DFT results

[GGA-PBE] K2NiAs2 (Cmcm): formation enthalpy = -0.43 eV/atom
[revTPSS] ScAg2Al (Fm-3m): formation enthalpy = -0.34 eV/atom
[MACE-MPA-0 (machine-learned potential)] MgRuO3 (C2/c): formation enthalpy = -1.69 eV/atom
[GGA-PBEsol] Ba2HfNbO6 (P4/mmm): formation enthalpy = -3.16 eV/atom